GGA-PBEsol run on TiSi₂Se₆ (P3̄1m, trigonal) finished: lowest zone-center optical phonon frequency (negative if imaginary) = 91.96 cm^-1
PET-OMAD-S (machine-learned potential) run on MnCo (Pmma, orthorhombic) (remark: without LO-TO splitting) finished: highest-frequency Γ mode without LO–TO splitting = 304 cm^-1
Stillinger-Weber (force field) run on Cd2Zn2SeTe3 (P3m1) (remark: without LO-TO splitting) finished: highest-frequency Γ mode without LO–TO splitting = 291 cm^-1
HSE run on Ca4Mn4Sn3Ge (I4mm) (remark: not the ground state) finished: magnetization M = 1.59 μB per atom
rSCAN run on ordered Mg₀.₇₅Cd₀.₂₅O (R3̄m, rhombohedral) finished: volume per atom = 10.2 A^3/atom
HSE run on Li₃Hf₂ZrSe₆ (P3̄1m, trigonal) finished: ΔHf = -1.46 eV per atom
r²SCAN run on Li2Ta2SeS3 (P3m1) (remark: without LO-TO splitting) finished: highest-frequency Γ mode without LO–TO splitting = 452 cm^-1
GGA-PBEsol run on BaPtSe₆ (P1̄, triclinic) finished: volume per atom = 32.0 A^3/atom
GGA-PBEsol run on SrAl₂Se₄ (P4/nbm, tetragonal) finished: ε(0) = 9.6
HSE run on K3Cu3P2 (R-3m) finished: calculated E_gap = 2.07 eV
HSE12s run on NiCu₂Al (F4̄3m, cubic) finished: B0 = 144 GPa
SevenNet-0 (machine-learned potential) run on Hf4Nb4Ni3Pd (I4mm) finished: B0 = 138 GPa
GGA-PBEsol run on AgAlSeS (I2₁2₁2₁, orthorhombic) finished: calculated E_gap = 1.47 eV
WC run on Sc4Fe3Ru (Im-3m) finished: density of states N(E) averaged over approximately EF ± 0.4 eV = 1.315 states/eV per atom, spin polarization near the Fermi level = -58.83 %, maximum site-projected spin moment = 1.056 μB
r²SCAN run on ordered Sn₀.₁₂₅Ge₀.₁₂₅Si₀.₇₅ (Pm, monoclinic) finished: volume per atom = 22.0 A^3/atom
HSE run on ordered Hf₀.₂₅Zr₀.₇₅Ga (Cm, monoclinic) finished: density of states N(E) averaged over approximately EF ± 0.2 eV = 0.461 states/eV per atom
PET-OMAD-S (machine-learned potential) run on TiPtGe (P6₃mc, hexagonal) finished: Hill-averaged shear modulus GH = 47.90 GPa, VRH Young's modulus = 129.8 GPa, single-crystal elastic constant C11 = 260.8 GPa, single-crystal elastic constant C12 = 176.7 GPa, single-crystal elastic constant C13 = 102.8 GPa, single-crystal elastic constant C33 = 151.5 GPa
MACE-MPA-0 (machine-learned potential) run on Ba₂ZnO₃ (Immm, orthorhombic) finished: ΔHf = -2.01 eV per atom
GGA-PBEsol run on ordered Zn₀.₂Hg₀.₈S₀.₈Te₀.₂ (I4̄, tetragonal) finished: single-crystal elastic constant C44 = 24.71 GPa, νH = 0.364, longitudinal acoustic velocity (polycrystalline average) = 3.322 km/s, polycrystalline shear wave velocity = 1.537 km/s, Debye temperature (elastic) = 175.2 K
MACE-MPA-0 (machine-learned potential) run on Rh₃Zn (Pm3̄m, cubic) finished: volume per atom = 14.2 A^3/atom
r²SCAN run on AuAg (P4/nmm, tetragonal) finished: unit-cell edge length a = 2.893 angstrom, lattice constant c = 8.310 angstrom, crystallographic density Dx = 14.56 g cm⁻³, average nearest-neighbor distance ⟨dNN⟩ = 2.893 angstrom
GGA-PBEsol run on Co₂Si (dicobalt silicide) (Fm3̄m, cubic), ε_biax = -1% in the (001) plane (remark: without LO-TO splitting) finished: highest-frequency Γ mode without LO–TO splitting = 443 cm^-1
HLE17 run on ordered Ge₀.₅Si₀.₅C (P4̄m2, tetragonal) finished: calculated E_gap = 2.28 eV
LDA run on Pt₄NbV₃ (I4/mmm, tetragonal) finished: density of states N(E) averaged over approximately EF ± 0.2 eV = 0.717 states/eV per atom